Simulation summary

| compound | symmetry | case | theory | remark | result |
|---|---|---|---|---|---|
| Sn4TaS6Se4 | P3m1 | Bi_Sn defect (site 2 of 4), 1 out of 12 | LDA | - | density of states within about 0.4 eV of the Fermi level 0.249 states/eV per atom |
| SrY2Ni4Ga2 | C2/m | (001) surface, 7.8 Å film | HSE06 | - | work function 2.98 eV |
| Ru2MoZr3Si3 | Cm | - | HSE06 | - | density of states within about 0.4 eV of the Fermi level 0.226 states/eV per atom |
| Ti2NbRu3 | P4/mmm | - | PBEsol | - | elastic constant C33 383.9 GPa; elastic constant C44 90.87 GPa; Poisson's ratio (Hill average) 0.318; longitudinal speed of sound in a polycrystal 6.338 km/s; transverse speed of sound in a polycrystal 3.274 km/s; elastic Debye temperature 447.0 K |
| Ba2PdSn3 | Fmmm | neutral Pd vacancy, 24-atom cell, from the pure elements | PET-OMat-S (machine-learned potential) | - | formation energy 1.28 eV |
| HgCuSI | Pna2_1 | (010) slab, 12.5 Å thick film | GAM | - | electron affinity 4.16 eV |
| Ga2Se2Te | I4_1md | Bi_Ga defect, 1 out of 16 | DD-PBE0 | - | theoretical widest gap near the Fermi level 2.273 eV; theoretical gap between filled and empty levels 2.273 eV |
| Al2CuPd2Y3Mg | Amm2 | (010) slab, 18.5 Å thick film | PBEsol | - | density of states within about 0.2 eV of the Fermi level 0.679 states/eV per atom |
| Cu2IrMg3 | P-3m1 | (10-10) slab, 3.8 Å thick film | PBEsol | - | surface energy 1.26 J/m2 |
| VMo4 | C2/m | (010) surface, 8.7 Å film | MACE-MPA-0 (machine-learned potential) | - | surface energy 2.89 J/m2 |
| Bi3Ca8AsO2 | Amm2 | - | SCAN | doubtful: it includes the strain energy of another functional's geometry | energy of mixing from Ca4Bi2O and Ca4As2O in the I4/mmm structure 6.112 meV/atom |
| Pt3Rh4Fe2 | C2/m | - | MACE-MPA-0 (machine-learned potential) | not the ground state | elastic Debye temperature 383.6 K |